Ga<sub>2</sub>Al<sub>3</sub>PN<sub>4</sub> in R3m by r2SCAN → ρ 4.100 g/cm³, average nearest-neighbour interatomic distance 1.954 Å, unit-cell parameter a 3.250 Å, c lattice constant 40.84 Å, average distance from the N site to its 4 nearest neighbors 1.958 Å
Ni2Co3 in I4/mmm by PBEsol → ρ 9.274 g/cm³, average nearest-neighbour interatomic distance 2.384 Å, unit-cell parameter a 2.890 Å, c lattice constant 12.62 Å, average distance from the Ni site to its 8 nearest neighbors 2.409 Å
Mg<sub>2</sub>MoO<sub>5</sub> in Cmcm by r2SCAN → ρ 3.938 g/cm³, average nearest-neighbour interatomic distance 1.925 Å, unit-cell parameter a 3.826 Å, b-axis lattice constant 9.990 Å, c lattice constant 9.909 Å, average distance from the Mo site to its 6 nearest neighbors 1.919 Å
SrPt<sub>2</sub>GeAl in I-4m2 by r2SCAN → ρ 9.604 g/cm³, average nearest-neighbour interatomic distance 2.681 Å, unit-cell parameter a 4.300 Å, c lattice constant 10.80 Å, average distance from the Ge site to its 4 nearest neighbors 2.515 Å
PtNi2Al in I-4m2 by r2SCAN → ρ 11.36 g/cm³, average nearest-neighbour interatomic distance 2.576 Å, unit-cell parameter a 3.743 Å, c lattice constant 7.080 Å, average distance from the Al site to its 12 nearest neighbors 2.600 Å
Au<sub>9</sub>CdIn<sub>2</sub> in P-3m1 by r2SCAN → ρ 16.02 g/cm³, average nearest-neighbour interatomic distance 2.940 Å, unit-cell parameter a 5.934 Å, c lattice constant 7.190 Å, average distance from the Au site to its 12 nearest neighbors 2.956 Å
ScTiCu<sub>2</sub> in Pmma by PBEsol → ρ 5.993 g/cm³, average nearest-neighbour interatomic distance 2.607 Å, unit-cell parameter a 6.334 Å, b-axis lattice constant 3.042 Å, c lattice constant 6.324 Å, average distance from the Cu site to its 12 nearest neighbors 2.781 Å
Re<sub>4</sub>S<sub>4</sub>TeSe<sub>3</sub> in R3m by r2SCAN → ρ 8.710 g/cm³, average nearest-neighbour interatomic distance 2.438 Å, unit-cell parameter a 6.988 Å, c lattice constant 16.74 Å, average distance from Te to its 3 nearest neighbors 2.778 Å, average distance from Se to its 3 nearest neighbors 2.649 Å
In<sub>2</sub>Ga<sub>2</sub>SbAs<sub>3</sub> in C2 by r2SCAN → ρ 5.508 g/cm³, average nearest-neighbour interatomic distance 2.533 Å, unit-cell parameter a 13.32 Å, b-axis lattice constant 6.014 Å, c lattice constant 6.018 Å, lattice angle β of the conventional cell 116.5 degrees
Ge<sub>3</sub>O<sub>4</sub> in Pbam by r2SCAN → ρ 5.170 g/cm³, average nearest-neighbour interatomic distance 1.924 Å, unit-cell parameter a 7.385 Å, b-axis lattice constant 8.446 Å, c lattice constant 2.903 Å, average distance from the Ge site to its 6 nearest neighbors 2.252 Å
Au<sub>2</sub>CdHfSe<sub>2</sub>Te<sub>2</sub> in Fmm2 by HSE06 → ρ 7.579 g/cm³, average nearest-neighbour interatomic distance 2.636 Å, unit-cell parameter a 8.860 Å, b-axis lattice constant 8.922 Å, c lattice constant 12.17 Å, average distance from the Au site to its 4 nearest neighbors 2.689 Å
In2P2S2Te3Se3 in P1 by r2SCAN → ρ 4.347 g/cm³, average nearest-neighbour interatomic distance 2.281 Å, unit-cell parameter a 6.472 Å, b-axis lattice constant 6.662 Å, c lattice constant 8.690 Å, mean shortest distance from Se to any other atom 2.228 Å
CsCu<sub>2</sub>F<sub>3</sub> in Immm by r2SCAN → ρ 5.223 g/cm³, average nearest-neighbour interatomic distance 2.155 Å, b-axis lattice constant 4.593 Å, average distance from the Cu site to its 5 nearest neighbors 2.231 Å
CdInGaSnAs<sub>4</sub> in I-4 by r2SCAN → ρ 5.526 g/cm³, average nearest-neighbour interatomic distance 2.534 Å, unit-cell parameter a 6.011 Å, c lattice constant 11.90 Å, average distance from In to its 4 nearest neighbors 2.656 Å, average distance from Ga to its 4 nearest neighbors 2.472 Å
CdHg<sub>3</sub>Zn<sub>2</sub>Te<sub>6</sub> in P3m1 by r2SCAN → ρ 6.738 g/cm³, average nearest-neighbour interatomic distance 2.746 Å, unit-cell parameter a 4.530 Å, c lattice constant 22.33 Å, average distance from the Te site to its 4 nearest neighbors 2.782 Å
Ga3AlSb3N in Pmm2 by r2SCAN → ρ 5.548 g/cm³, average nearest-neighbour interatomic distance 2.307 Å, unit-cell parameter a 3.973 Å, b-axis lattice constant 8.272 Å, c lattice constant 5.605 Å, average distance from the Sb site to its 4 nearest neighbors 2.634 Å
InSbO<sub>4</sub> in Cmcm by HSE06 → ρ 5.658 g/cm³, average nearest-neighbour interatomic distance 1.902 Å, unit-cell parameter a 5.845 Å, b-axis lattice constant 8.819 Å, c lattice constant 6.845 Å, average distance from the Sb site to its 4 nearest neighbors 1.873 Å [measured: InSbO4 (tetragonal, P42/mnm): density = 6.89 g/cm³ (calculated from lattice parameters)]
Ra<sub>2</sub>LaMoO<sub>6</sub> in Fm-3m, -1% biaxial strain in the (001) plane by r2SCAN → ρ 8.024 g/cm³, average nearest-neighbour interatomic distance 2.217 Å, minimum first-shell distance around O 1.954 Å, longest O–X distance (X = first-shell neighbor) 1.976 Å, strain component in the direction normal to (001) 0.599 %
GeO<sub>2</sub> in C2/c by r2SCAN → ρ 4.318 g/cm³, average nearest-neighbour interatomic distance 1.742 Å, unit-cell parameter a 14.13 Å, b-axis lattice constant 4.930 Å, c lattice constant 8.709 Å, lattice angle β of the conventional cell 127.3 degrees [measured: GeO2 (rutile structure, P42/mnm): density = 6.279 g/cm³ (298 K)]
VCo<sub>2</sub> in Immm by r2SCAN (remark: doubtful) → ρ 8.171 g/cm³, average nearest-neighbour interatomic distance 2.492 Å, unit-cell parameter a 2.497 Å, b-axis lattice constant 3.631 Å, c lattice constant 7.567 Å, average distance from the Co site to its 12 nearest neighbors 2.527 Å
AuCuAl<sub>2</sub>Te<sub>4</sub> in I-42m by r2SCAN → ρ 5.976 g/cm³, average nearest-neighbour interatomic distance 2.608 Å, unit-cell parameter a 6.092 Å, c lattice constant 12.35 Å, average distance from the Al site to its 4 nearest neighbors 2.658 Å
Ca<sub>2</sub>CuIn in P4/mmm by r2SCAN → ρ 4.259 g/cm³, average nearest-neighbour interatomic distance 3.150 Å, unit-cell parameter a 3.574 Å, c lattice constant 7.892 Å, average distance from the Cu site to its 8 nearest neighbors 3.090 Å
Pb<sub>2</sub>Cd<sub>2</sub>S<sub>3</sub>Te in R3m by r2SCAN → ρ 5.633 g/cm³, average nearest-neighbour interatomic distance 2.707 Å, unit-cell parameter a 4.251 Å, c lattice constant 48.77 Å, average distance from the Pb site to its 4 nearest neighbors 2.996 Å
Cu<sub>3</sub>Pt in Pmm2 by r2SCAN → ρ 12.69 g/cm³, average nearest-neighbour interatomic distance 2.555 Å, unit-cell parameter a 2.769 Å, b-axis lattice constant 4.214 Å, c lattice constant 4.327 Å, average distance from the Pt site to its 12 nearest neighbors 2.622 Å